DFT results

[r2SCAN] MgZnO2 (space group Pmc21, No. 26), Mn atom occupying a Zn lattice site (MnZn), ordered alloy: dNN(Mn–O) at q = +2 = 1.80 Å, off-center distance of the Mn dopant, charge state +2 = 0.07 Å, dNN(Mn–O) at q = 0 = 2.04 Å, off-center distance of the Mn dopant, charge state 0 = 0.01 Å